Calculated properties

Task: estimate the LDA result for delta-GaSe in P63mc, hexagonal (remark: doubtful: it includes the strain energy of another functional's geometry).
Answer: E_f -0.53 eV per atom
In experiments on GaSe (phase not stated), the formation enthalpy is -0.759 eV/atom (298 K, combustion calorimetry).

Task: estimate the LDA result for a sheet of Zr2Se3S in Cm (1 layer).
Answer: E_f -1.43 eV per atom

Task: estimate the PBE result for tetragonal Y2AsPO8 in I-4m2, tetragonal.
Answer: E_f -2.72 eV per atom

Task: estimate the PBE result for tetragonal Sr2SnTiO6 in P4mm, tetragonal.
Answer: E_f -2.67 eV per atom

Task: estimate the MACE-MPA-0+D3(BJ) (machine-learned potential) result for monoclinic Sn2GeSe6 in C2/m, monoclinic.
Answer: E_f -0.33 eV per atom

Q: What does SevenNet-l3i5+D3(BJ) (machine-learned potential) give for triclinic Ca4HfSn3O12 in P-1, triclinic?
A: The E_f is -2.66 eV per atom.

Q: What does LDA give for monoclinic GeSiO4 in P21, monoclinic (remark: doubtful: it includes the strain energy of another functional's geometry)?
A: The E_f is -2.42 eV per atom.

Q: What does MACE-MPA-0 (machine-learned potential) give for AgInGe2O6 in R-3?
A: The E_f is -1.44 eV per atom.